We ran r²SCAN-D4//ωB97X-D3(BJ) on the gas-phase dissociative electron attachment e⁻ + Si(OMe)3(OCH2CF3) → Si(OMe)3 + OCH2CF3⁻ (remark: not checked against measurements) and found that its thermodynamic energy threshold E<sub>thr</sub> at 0 K is 2.71 eV.